First-principles data

Crystal, Case, Theory, Remark, Result
(111) CaF2, "ligand transfer F* + HCl → Cl* + HF, which hands Cl to a top Ca atom (originally bonded to 7 F), 1.52 nm² cell", RPBE//r²SCAN+rVV10, r2SCAN+rVV10 missed its lab check on barriers; a higher saddle may lie on the way, reaction barrier with respect to the adsorbed reactant 0.14 eV; saddle-point energy relative to the separated reactants 0.16 eV; transition-state energy relative to the adsorbed products 0.28 eV
monoclinic (P21/c) Hf0.5Zr0.5O2 with Tm on 12.5% of the cation sites and compensating vacancies on 3.12% of the O sites, "stress-free, one quasi-random Hf14Zr14Tm4O62 cell", DFT-r2SCAN, not checked against measurements, mean high-frequency relative permittivity 4.56
α-Al2O3, "Sc at the Al position (ScAl), charge -1, spin 1/2, about C1 symmetry, nucleus: O with 4 Al at 1.85 to 1.97 Å, 3.32 Å from the atom with the most spin, mean of 2 alike", DFT-HSE06, -, p-projected spin magnetization within the atom's PAW sphere 0.004 electrons
the reaction cyclo[CH2CH2CHCHCH]* → CpH* + H* on Si/Ti-terminated Ti5Si3(0001), -, rev-vdW-DF2, the program warned about an electronic state, "dTS(C-H), breaking bond 1.78 Å; magnitude of the imaginary vibrational wavenumber at the saddle point, slab kept rigid 573 1/cm; Q_ads^TS (Bader, net) -1.28 e; zero-point energy correction to the forward activation energy -0.19 eV"
reaction Co(EtCp)2* → Co(EtCp)* + (EtCp)* on Si-terminated CoSi2(111) precovered with 8.1 H per nm², 1.49 nm² cell, harmonic transition-state theory on RPBE//rev-vdW-DF2, "the layer has a lower arrangement that the search missed; any barrier to entering the layer is left out; the saddle is mainly another motion than the bond's breaking; may be too fast, as any rise to the separated fragments isn't counted", "log10 of the reactive sticking probability at 300 °C, assuming no blocking by the layer -20.3"
clean RuO2(110) surface, "ordered monolayer of the phosphonic acid C4H11O3P (R-PO(OH)2 → RPO3H* + H*, R = butyl, H* on a surface anion), 2.55 molecules per nm², 1 per cell", rev-vdW-DF2, "this kind of calculation missed its lab check; r2SCAN+rVV10's magnetism here may be an artefact; such changes were mostly too negative; without spin, though the layer may be magnetic", work function change upon coating -0.76 eV
"aminated monoclinic HfO2(001), with 3.8 bridging NH2 and 3.8 bridging OH per nm², after adding 3.8 HF per nm²", "one impact of a neutral 50 eV Ar atom, incident along the normal, on a line that passes 0.12 Å from F 0.3 Å above the top and 1.94 Å from Hf 0.8 Å below the top, slab at 0 K, depths below the host's highest atom, negative above it", r²SCAN molecular dynamics, "one trajectory, not a mean", projectile nearest-neighbour distance after 30 fs 2.29 Å; projectile nearest-neighbour distance after 61.1 fs 2.05 Å; projectile nearest-neighbour distance after 97.1 fs 2.61 Å; projectile nearest-neighbour distance after 110.6 fs 2.78 Å; projectile nearest-neighbour distance after 124.1 fs 2.68 Å; projectile nearest-neighbour distance after 151.1 fs 3.22 Å
amorphous phase of In-Ga-Zn-O with 2:1:3 cation stoichiometry, "O atom (bonded to 3 In and 1 Ga; to 3 In without the defect; 3.01 Å from the defect) at interstitial H (charge -1; as H on metal; nearest metals Zn at 1.6 Å, In at 1.9 Å, In at 3.1 Å, In at 3.3 Å and Zn at 3.5 Å)", HSE06 on r²SCAN geometries, such values missed their lab check; a learned potential made the glass; usually not the lowest form at this charge, C_Q(¹⁷O) -2.08 MHz
gaseous V(NMe2), name: (dimethylamido)vanadium, binary-encounter-Bethe (BEB) theory on G0W0 levels//ωB97X-D3(BJ), not checked against measurements, maximum total EI cross section 14.4 Å²; electron energy at which the ionization cross section peaks 70 eV
CF2 on clean GaP(110), "coverage 0.80 per nm², intact", r²SCAN+rVV10, a bond of the surface opens, "total Bader charge summed over the adsorbate atoms, net of nuclear charge -0.93 e; ΔE_vac on adsorption 0.28 eV"
amorphous phase of In-Ga-Zn-O with 3:1:1 cation stoichiometry, "O atom (bonded to 2 In and 1 Zn; 2.89 Å from the defect) at an O vacancy holding one H (charge +1; as H on metal; the missing O was bonded to 3 In and 1 Zn; nearest metals In at 2.1 Å, In at 2.2 Å, Zn at 2.2 Å, In at 2.4 Å and Ga at 2.9 Å)", HSE06 on r²SCAN geometries, such values missed their lab check; a learned potential made the glass, C_Q(¹⁷O) 5.91 MHz
TaN(001)/m-HfO2(001)/TaN(001) MIM structure, "O vacancy (2.0 Å into the monoclinic HfO2(001) from the electrode's outer plane; nearest its centre are N at 0.2 Å, Hf at 2.0 Å and Hf at 2.0 Å) in a stack", PBEsol on r²SCAN geometries, "atoms' shifts narrowly missed their lab check; one small model of the interface; the stack has a lower, rebuilt form; atoms move off their sites", "initial-state shift in the 1s binding energy of one nitrogen atom caused by the defect centered 0.2 Å away -0.82 eV; change in Hf 4f binding energy on introducing the defect (initial-state model, single atom, lower in value of 2 kinds of site 2.0 Å from the defect centre) -0.40 eV; defect-induced initial-state Hf 4f binding-energy shift for one atom 2.0 Å from the defect center (higher-valued of 2 site types at that distance) -0.23 eV; initial-state shift in the 4f binding energy of one tantalum atom caused by the defect centered 2.0 Å away -0.03 eV; initial-state shift in the 1s binding energy of one oxygen atom caused by the defect centered 2.6 Å away -0.05 eV; initial-state shift in the 1s binding energy of one oxygen atom caused by the defect centered 2.7 Å away 0.05 eV"
clean GaN(10-10), "C atom (in CHO2; bonded to H and 2 O) of reacted HCOOH (split into CHO2 (on Ga) and H (on N)), coverage 1.01 per nm²", r²SCAN+rVV10, other products may be lower, length of the C–H bond 1.10 Å; smallest bonded C–O distance 1.25 Å; longest C–O bond length 1.27 Å; height z (z = 0 at the top heavy atom of the adsorbate-free surface) 2.3 Å
rhombohedral BaTiO3, N interstitial (N_i), DFT-r2SCAN, the spin is unsure; a lower state may be missing, "N site-projected magnetic moment inside the PAW augmentation sphere, defect charge 0 0.46 Bohr magnetons"
diffusion of the pair of substitutional P and a vacancy on Si sites along the (114)[1-10] symmetric tilt grain boundary in C11b WSi2, -, RPBE, not checked against measurements, "barrier height for diffusive migration along [1-10] 1.25 eV; barrier height for diffusive migration along [22-1] 2.42 eV; minimum migration barrier over directions, relative to the bulk value 0.36 eV; migration barrier in the easiest direction minus the bulk's, plus the segregation energy -1.18 eV"
AlH3(N(CH3)3) adsorbed on Rh(111) precovered with 2.5 Me-amd per nm², "1.57 nm² cell, Me-amd: N,N'-dimethylacetamidinate", rev-vdW-DF2, this method missed its lab check on clean surfaces; it may split as it lands; the clean surface's cell may differ in width, shift in adsorption energy vs. the clean surface (positive if weaker) 0.84 eV